Calculated properties

| compound | symmetry | system | expt. | functional | remark | result |
|---|---|---|---|---|---|---|
| ordered Y3Ag2Al0.5Ga0.5 | C2/m | under biaxial strain of +0.8% in the (010) plane | - | BEEF-vdW | - | mean density of states in a window of roughly ±0.4 eV centred on EF 0.915 states/eV per atom |
| HfSbS4 | C2/m | - | - | HSE06+D3(BJ) | - | calculated electronic band gap 0.0 eV |
| Ta4Ru5Ag | C2/m | - | - | PBEsol | - | mean density of states in a window of roughly ±0.2 eV centred on EF 0.586 states/eV per atom; Hill shear modulus 92.03 GPa; Young's modulus E in the Hill approximation 246.1 GPa; polycrystalline Poisson's ratio ν (Hill average) 0.337; longitudinal wave velocity of the polycrystalline aggregate 5.104 km s⁻¹; transverse sound velocity vt of the polycrystalline aggregate 2.530 km s⁻¹ |
| La3S4 | R-3m | - | - | rVV10 | - | C33 41.60 GPa; C44 5.36 GPa; polycrystalline Poisson's ratio ν (Hill average) 0.348 |
| Cd2HgZnTe4 | Cm | +1.5% shear strain between [001] and [010] | - | WC | - | hole conductivity effective mass (directional harmonic mean) 0.094 m_0 |
| BaScIrO6 | P312 | - | - | BEEF-vdW | - | net magnetization 0.2 Bohr magnetons per atom |
| dimolybdenum phosphide | I4/mcm | - | - | rev-vdW-DF2 | - | V/N 14 Å³/atom |
| WNi3 | Pmmn | - | - | HSE06 | - | ΔEf 0.0 eV atom⁻¹ |
| Rb2VBr5 | I4mm | -2.4% axial strain along [001] at fixed cross-section | - | WC | - | DOS spin polarization near EF 100 %; highest spin moment of any atom 1.827 Bohr magnetons |
| V2Ga | Cmcm | - | - | LDA | - | ΘD (elastic) 485.6 K |
| ScAu2O4 | I41/a | - | - | PBEsol | doubtful: a missing or small moment may come from starting with too little spin, or none | mean density of states in a window of roughly ±0.4 eV centred on EF 0.515 states/eV per atom |
| AuInSn | R3m | - | - | MS-PBEl | - | V/N 24 Å³/atom |
| ordered In0.5Ga2.5BP4 | R3m | uniaxial strain ε = +0.8% along [0001] | - | HSE06 | - | calculated electronic band gap 0.8 eV |
| Ti2V3Rh | R-3m | keeping the Hf2V3Rh lattice | - | SevenNet-0 (machine-learned potential) | - | bulk elastic modulus 113 GPa |
| ordered Mg0.5Zn0.5PbTe2 | P3m1 | keeping the MgHg2ZnTe4 lattice | - | mTASK | - | calculated minimum direct energy gap 1.504 eV |
| 4H-zinc sulfide | - | - | ZnS (phase not stated): hole mass 0.58 m_e | GLLB-SC | - | hole conductivity effective mass (directional harmonic mean) 0.445 m_0 |